DFT results

O adsorbed on clean NiAl(110), coverage 8.7 nm⁻² (0.92 nm² cell) was studied in r²SCAN+rVV10 (remark: a rebuilt layer, which a real surface needn't reach; from a provisional projection), where its average per-bond O–Al ICOHP of introduced oxygen (coordinated by 3 Al, at least one exceeding its height by more than 0.6 Å) equals -5.24 eV and its mean O–Al bond index ICOBI for added O located more than 0.6 Å below the topmost of its 3 bonded Al equals 0.50.